{"compound": "chalcopyrite SnMgAs2", "space_group": "I-42d, No. 122", "method": "the relaxation of a second structure type (r²SCAN)", "DFT band gap in the α-NaFeO2-type structure [eV]": 0.00}